DFT results

MnPt₅Zn₄ (space group P4/mmm) was studied in rVV10, where its lowest optical phonon at the zone centre (negative if imaginary) equals 39.32 cm⁻¹.
Within SevenNet-0 (machine-learned potential), SrO6Br2 (space group C2/c) is found to have a bulk modulus of 26 GPa.
Within MACE-MPA-0 (machine-learned potential), Mg3Zn3P4 (space group P-43m) is found to have a lowest optical phonon at the zone centre (negative if imaginary) of -30.37 cm⁻¹.
Within GLLB-SC, In₅AlP₅Sb (space group Pmm2) (remark: doubtful) is found to have a hole mass (harmonic mean over directions) of 0.379 m_e.
La₃In₂Ge₄ (space group C2/m) was studied in DFT-r2SCAN, where its calculated band gap equals 0.00 eV.
MgHgZn8Se6Te4 (space group C2) was studied in PET-OMat-S (machine-learned potential), where its lowest optical phonon at the zone centre (negative if imaginary) equals 28.38 cm⁻¹.
Cu₂ZnSiS₂Se₂ (space group P1) was studied in DFT-PBEsol, where its calculated band gap equals 1.09 eV.
Within DFT-PBEsol, Ru2Cu7Al3 (space group I-4m2) (+3% biaxial strain in the (001) plane) is found to have a calculated band gap of 0.00 eV.
Within DFT-HSE06, YSi₂ (space group Fm-3m) is found to have a formation energy of 0.27 eV/atom.
Within AM05, Pb₂CdSeTe₂ (space group I4/mmm) is found to have a calculated band gap of 0.00 eV.
Within DFT (LDA), Hg₃SnSe₂Br₆ (space group C2/m) is found to have an electron effective mass of 0.63 m_e.
Sb₂Ga₂SSe₅ (space group Cm) was studied in ωB97X, where its calculated band gap equals 5.07 eV.